Simulation summary

gaseous MnI3⁻ (anion of: manganese triiodide) was studied in ωB97M-V//ωB97X-D3(BJ), where its spin degeneracy of the electronic ground state equals 6.
Within optB88-vdW//rev-vdW-DF2, the reaction COH* → OH* + C* on Al-terminated γ-TiAl(110) (remark: not checked against measurements) is found to have a reaction energy at infinite separation of the adsorbed species of -1.62 eV.
Within B3LYP-D4/C-PCM with no outer waters, the [Fe(C5HF6O2)(H2O)4]2+ cation in aqueous media (octahedral, sextet, ligand bound by 2 carbonyl O; ligand, in any protonation state: hexafluoroacetylacetonate) is found to have a largest harmonic wavenumber of 3803 1/cm.
Within HSE06 on r2SCAN geometries, an In atom (bonded to 5 O; to 6 O without the defect; 2.10 Å from the defect) at an O vacancy (charge +2; the missing O was bonded to 4 In; nearest metals In at 2.1 Å, In at 2.2 Å, In at 2.9 Å, In at 3.0 Å and In at 3.9 Å) in amorphous In2O3 (remark: such values missed their lab check, which had only other elements; a learned potential made the glass) is found to have a ¹¹⁵In quadrupolar coupling constant C_Q of 236 MHz.
wurtzite Al0.83Sc0.17N with In on 12.5% of the cation sites (stress-free, one quasi-random Al34Sc8In6N48 cell, single domain) was studied in r2SCAN (remark: not checked against measurements), where its stiffness coefficient C11 equals 323 GPa, its stiffness coefficient C12 equals 138 GPa, its stiffness coefficient C13 equals 119 GPa, its stiffness coefficient C33 equals 280 GPa and its stiffness coefficient C44 equals 97 GPa.
Within transition-state theory on rev-vdW-DF2//r2SCAN+rVV10, an inhibitor layer of C6H6 (bound by C6H6 → C6H6*) on bare Ru(0001) surface (0.6 molecules per nm² in a 1.57 nm² surface cell) (remark: r2SCAN+rVV10 missed its lab check on layers' densities and losses) is found to have a log10(k_des/s⁻¹) for molecular desorption at 150 °C of -12.4, a log10(k_des/s⁻¹) for molecular desorption at 250 °C of -6.8, a log10(k_des/s⁻¹) for molecular desorption at 350 °C of -3.0 and a log10(k_des/s⁻¹) for molecular desorption at 450 °C of -0.3.
An O atom (bonded to 2 Ga and 1 Zn; 2.83 Å from the defect) at an O vacancy holding one H (charge +1; as H on metal; the missing O was bonded to 1 Ga and 2 Zn; nearest metals Ga at 1.9 Å, Zn at 2.1 Å, Zn at 2.2 Å, Zn at 3.0 Å and Ga at 3.0 Å) in low-density amorphous structure of InGaZnO4 at 5.24 grams per cubic centimetre was studied in r2SCAN (remark: such values missed their lab check; a learned potential made the glass; includes a lasting rearrangement of the glass), where its ¹⁷O QCC (C_Q) equals 5.69 MHz and its asymmetry parameter of the nuclear quadrupole interaction equals 0.64.
a shorted capacitor of wurtzite Al0.67Sc0.33N (0001) between Al(111) electrodes (8 cation planes thick, ordered alloy with zigzag chains of the rarer cation, fcc Al strained to fit the film, abrupt single-domain model, with 1/3 N removed and 1/3 O added for each outermost cation at its top interface, polarized away from the top interface) was studied in RPBE on r2SCAN+rVV10 geometries (remark: not checked against measurements), where its out-of-plane E-field in the film (negative if depolarizing) equals 1.3 MV/cm.